Calculated properties

compound & symmetry & system & functional & ⟨d(H–Y)⟩ over 4 Y neighbors of the defect H [Å] & total spin magnetic moment [Bohr magnetons] \\
\hline
cubic Y2O3 & Ia-3 & Hf on Y's site next to interstitial H, charge -1, C1 symmetry & DFT-r2SCAN & 2.314 & 1 \\